DFT results

| Formula | Space group | Method | Result |
|---|---|---|---|
| sodium hexafluoronickelate(III) | P-1 | r²SCAN+U | ΔEf -2.59 eV per atom |
| CsPS3 | C222_1 | HSE | calculated energy band gap 3.74 eV |
| cobalt antimonate | P4_2/mnm | GGA-PBE | D_calc 6.26 g/cm³; decomposition energy ΔEd (compound minus competing phases) -15 meV per atom; cohesive energy Ec 4.45 eV per atom; D(EF) 0.18 per eV per atom |
| aluminum zirconium telluride (AlZr2Te2) | I4/mmm | GGA-PBE | D_calc 6.43 g/cm³; decomposition energy ΔEd (compound minus competing phases) 213 meV per atom; cohesive energy Ec 4.72 eV per atom; D(EF) 0.90 per eV per atom |